Computed values

[hybrid DFT (HSE06)] monoclinic zirconium dioxide [P2_1/c, no. 14], lanthanum-for-zirconium substitution (La_Zr), charge +1, spin 1, about C1 symmetry, nucleus: Zr with 7 O at 2.03 to 2.45 Å, 2.06 Å from the atom with the most spin (remark: a lower, rearranged state exists): ⁹¹Zr quadrupole coupling constant C_Q = 28.9 MHz, asymmetry of the EFG tensor = 0.42, ∫(ρ↑ − ρ↓) dV over the atom's Voronoi cell = -0.016 electrons, s-projected spin magnetization within the atom's PAW sphere = -0.003 electrons, local p-channel spin population (PAW-sphere projection) = -0.001 electrons, integrated d spin density inside the atomic PAW sphere = -0.011 electrons
[DD-PBE0 on HSE06 geometries] ordered Hf0.5Zr0.5O2 [Pc, no. 7], oxygen vacancy defect (Vac_O), polar orthorhombic phase, Hf and Zr in alternate (001) planes, charge +1, spin 1/2, on the O site with 1 Hf and 2 Zr at a mean 2.11 Å, about C1 symmetry, nucleus: Zr with 6 O at 2.10 to 2.22 Å, with the most spin: ⁹¹Zr quadrupole coupling constant C_Q = -56.0 MHz, ∫(ρ↑ − ρ↓) dV over the atom's Voronoi cell = 0.274 electrons